Calculated properties

HSE predicts that a C atom (bonded to 4 Si at 1.86 to 1.91 Å; 2.2 Å from the defect's centre; 3.8 Å into the 4H-SiC from the interface at the Si face (0001) of 4H-SiC) at interstitial H (charge -1; 2.5 Å into the 4H-SiC from the interface at the Si face (0001) of 4H-SiC) in a stack of SiO2 on the polar faces of 4H-SiC (remark: one small model of the interface) has an IAO atomic charge of carbon in the electronic ground state of -1.06 e.